Computed values

potassium titanium tantalum oxide K<sub>3</sub>Ti<sub>2</sub>TaO<sub>8</sub> (No. 164)
functional: r2SCAN meta-GGA
VB1–VB2 splitting: 0.08 eV

Rb2POF5 (I4mm)
functional: r2SCAN meta-GGA
VB1–VB2 splitting: 0.00 eV

intermetallic NaCaBi (No. 189)
functional: r2SCAN+rVV10
VB1–VB2 splitting: 0.16 eV

HgHfGeO<sub>5</sub> (No. 15)
functional: r2SCAN meta-GGA
VB1–VB2 splitting: 0.00 eV

CdZnS2 (Pmn21)
functional: r2SCAN meta-GGA
VB1–VB2 splitting: 0.06 eV

V2MoO8 (C2/m)
functional: r2SCAN meta-GGA
VB1–VB2 splitting: 0.08 eV

zinc indium rhodium oxide ZnInRhO<sub>4</sub> (No. 74)
functional: r2SCAN meta-GGA
VB1–VB2 splitting: 0.18 eV

LiCaP3O9 (P-1)
functional: r2SCAN meta-GGA
VB1–VB2 splitting: 0.01 eV

InGaSeS (No. 164)
functional: r2SCAN+rVV10
VB1–VB2 splitting: 1.06 eV

zirconium tin sulfide ZrSnS<sub>3</sub> (No. 62)
functional: r2SCAN+rVV10
VB1–VB2 splitting: 0.13 eV

Sr2LuSbO6 (R-3)
functional: r2SCAN meta-GGA
VB1–VB2 splitting: 0.07 eV

cesium calcium protactinium oxide Cs<sub>3</sub>Ca<sub>2</sub>PaO<sub>6</sub> (No. 12)
functional: r2SCAN meta-GGA
VB1–VB2 splitting: 0.01 eV

K<sub>3</sub>SbSe<sub>3</sub> (No. 198)
functional: r2SCAN+rVV10
VB1–VB2 splitting: 0.00 eV

C<sub>13</sub>H<sub>14</sub>N<sub>2</sub>O<sub>4</sub> (No. 4)
functional: r2SCAN+rVV10
VB1–VB2 splitting: 0.12 eV

C<sub>4</sub>H<sub>12</sub>F<sub>6</sub>N<sub>10</sub>Si (No. 2)
functional: r2SCAN+rVV10
VB1–VB2 splitting: 0.17 eV

CoAu<sub>3</sub>(NH<sub>3</sub>)<sub>6</sub>(CN)<sub>6</sub>·2H<sub>2</sub>O (No. 2)
functional: r2SCAN+rVV10
VB1–VB2 splitting: 0.78 eV

ordered Ba<sub>0.5</sub>Sr<sub>1.5</sub>Ge (No. 26)
functional: r2SCAN meta-GGA
VB1–VB2 splitting: 0.15 eV

C<sub>8</sub>H<sub>9</sub>N<sub>3</sub>O<sub>3</sub> (No. 4)
functional: r2SCAN+rVV10
VB1–VB2 splitting: 0.27 eV

Cs<sub>2</sub>AcIO<sub>6</sub> (No. 166)
functional: r2SCAN meta-GGA
VB1–VB2 splitting: 0.33 eV

tetragonal Ac₂NTeF (I-4m2)
functional: r2SCAN+rVV10
VB1–VB2 splitting: 0.58 eV

thallium barium lanthanum fluoride TlBa<sub>2</sub>LaF<sub>8</sub> (No. 119)
functional: r2SCAN meta-GGA
VB1–VB2 splitting: 1.78 eV

C<sub>28</sub>H<sub>16</sub>N<sub>4</sub>O<sub>2</sub>S<sub>2</sub> (No. 2)
functional: r2SCAN+rVV10
VB1–VB2 splitting: 0.13 eV

barium lanthanum indium selenide Ba<sub>2</sub>LaInSe<sub>5</sub> (No. 36)
functional: r2SCAN+rVV10
VB1–VB2 splitting: 0.00 eV

BaBeSiO<sub>4</sub> (No. 8)
functional: r2SCAN meta-GGA
VB1–VB2 splitting: 0.04 eV